Simulation summary

r2SCAN with spin–orbit coupling run on LaMnPt2 [R-3m] finished: orbital moments (spins along [0.50 1 −0.12], Mn) = 0.007 μB, orbital moments (spins along a, Mn) = 0.018 μB, orbital moments (spins along a, Pt) = 0.011 μB
r2SCAN with spin–orbit coupling run on Bi2FeGaO6 [Cm] finished: orbital moments (spins along b, Fe) = 0.018 μB, orbital moments (spins along [−0.03 0 1], Fe) = 0.019 μB
r2SCAN with spin–orbit coupling run on MnPd6Sb [P4/mmm] finished: orbital moments (spins along a, Mn) = 0.017 μB, orbital moments (spins along c, Mn) = 0.016 μB
r2SCAN with spin–orbit coupling run on Gd2O2(SeO4) [I-42m] finished: orbital moments (spins along c, Gd) = 0.017 μB, orbital moments (spins along a, Gd) = 0.014 μB
r2SCAN with spin–orbit coupling run on GdCu2ScO2Se2 [P4mm] finished: orbital moments (spins along c, Gd) = 0.017 μB, orbital moments (spins along a, Gd) = 0.018 μB
r2SCAN with spin–orbit coupling run on HfMn2Ge2 [I4/mmm] finished: orbital moments (spins along c, Mn) = 0.020 μB, orbital moments (spins along a, Hf) = -0.028 μB, orbital moments (spins along a, Mn) = 0.038 μB
r2SCAN with spin–orbit coupling run on CaMg14CrO16 [Pmmm] finished: orbital moments (spins along a, Cr) = -0.017 μB
r2SCAN with spin–orbit coupling run on Hf3Co2Rh [P4/mmm] finished: orbital moments (spins along a, Rh) = 0.015 μB
r2SCAN with spin–orbit coupling run on FeIr2Pt [P2/m] finished: orbital moments (spins along [0.16 0 1], Fe) = 0.063 μB, orbital moments (spins along [0.16 0 1], Pt) = 0.033 μB, orbital moments (spins along b, Fe) = 0.090 μB, orbital moments (spins along b, Pt) = 0.015 μB
r2SCAN with spin–orbit coupling run on FePt2 [I4/mmm] finished: orbital moments (spins along c, Fe) = 0.055 μB, orbital moments (spins along c, Pt) = 0.066 μB, orbital moments (spins along a, Fe) = 0.058 μB, orbital moments (spins along a, Pt) = 0.071 μB
r2SCAN with spin–orbit coupling run on Pd15PtCu4 [P4/mmm] finished: orbital moments (spins along c, Pt) = 0.088 μB, orbital moments (spins along a, Pt) = 0.180 μB
r2SCAN with spin–orbit coupling run on NaGdSe2 [R-3m] finished: orbital moments (spins along [0.10 0.20 1], Gd) = 0.020 μB, orbital moments (spins along a, Gd) = 0.018 μB